* Pt$_{2}$Ge in P6$_{3}$/mmc, no. 194: r²SCAN+rVV10 ΔH$_{f}$ -0.21 eV atom⁻¹
* Cu2GeS3 in Cmc21: DFT (r2SCAN) lattice parameter a 11.09 Å, b-axis lattice constant 6.437 Å, c lattice constant 6.148 Å, ρ$_{calc}$ 4.477 g/cm³, mean nearest-neighbour (NN) spacing 2.244 Å [experimental value: Cu2GeS3 (diamond type): density = 4.39 g/cm³ (calculated from lattice constant)]
* SrMg2O3 in Immm: GAM mean atomic volume 12.7 Å^3/atom
* Pb$_{2}$Ge$_{2}$S$_{3}$Se in R$\bar{3}$m, no. 166: DFT (PBEsol) ΔH$_{f}$ -0.39 eV atom⁻¹